- Al1 Ga1 In1 P3 (Imm2): HSE06@PBE calculated lowest direct bandgap 2.115 eV
- Cd1 Mo1 O6 Sn1 (P312), neutral Li interstitial, 27-atom supercell, referenced to the pure elements: PW91 (remark: doubtful: it includes the strain energy of another functional's geometry) E_form -2.7 eV